DFT results

With r2SCAN meta-GGA, we obtain for the ScInS3(100) surface (space group Fddd, no. 70) an ionization potential of 6.12 eV.
Calculations on the CuGaTeS(010) surface (space group Cc, no. 9) with r²SCAN+rVV10 yield an ionization potential of 5.21 eV.
With r2SCAN meta-GGA, we obtain for the LuBi3O6(11-20) surface (space group R-3, no. 148) an ionization potential of 4.73 eV.
Calculations on the (101) surface of Al2CTe (space group I-42d) with r2SCAN meta-GGA yield an ionization potential of 4.68 eV.